Computed values

| compound | space group | system | theory | remark | isotropic ⁶⁷Zn hyperfine coupling a [MHz] | axial ⁶⁷Zn hyperfine coupling b (A∥ = a + 2b) [MHz] |
|---|---|---|---|---|---|---|
| wurtzite zinc oxide | - | Cu_Zn-H_i pair, charge +1, spin 1/2, about Cs symmetry, nucleus: Zn with 4 O at 1.97 to 2.02 Å, 3.56 Å from the atom with the most spin | PBEsol on HSE06 geometries | the isotropic part lacks core polarization | -0.03 | 1.21 |
| monoclinic IGZO (InGaZnO4) | P2/m, No. 10 | Li_Zn-N_O pair, Ga and Zn ordered in rows, charge -1, spin 1/2, on the O site with 2 Ga and 2 Zn at a mean 2.03 Å, about Cs symmetry, nucleus: Zn with 1 N at 1.96 Å and 3 O at 1.98 to 2.05 Å, 1.96 Å from the atom with the most spin | DD-PBE0 on HSE06 geometries | the isotropic part lacks core polarization | -27.1 | -1.28 |